Calculations on a film, in (101̄0) orientation, of Ni₂ZrSi (≈10-Å-thick layer with the outermost Ni substituted by Pd, indices in the ordered crystal's lattice basis) with DFT-PBEsol yield a mean distance to the nearest neighbour of 2.429 Å, a height between the outermost atoms of 9.258 Å and a distance from a replaced site to the nearest atom of the rest of the film of 2.435 Å.
With DFT (r2SCAN), we obtain for a (110)-oriented surface of IrNdP (I4₁md) (film thickness 4.3 Å) a density of states within about 0.2 eV of the Fermi level of 0.799 states/eV per atom, a spin polarisation near the Fermi level of 78.36 % and a largest spin moment on one atom of 3.277 μB.
Calculations on Sn incorporated on the As sublattice in ZnPdLa₂As₂O₂ (P4̄m2) (sublattice concentration 1/8) with optB88-vdW yield a density of states within about 0.4 eV of the Fermi level of 0.337 states/eV per atom.
With DFT (r2SCAN), we obtain for Zn₂Pt₃Ti₂ (R3̄m) a density of states within about 0.4 eV of the Fermi level of 0.507 states/eV per atom.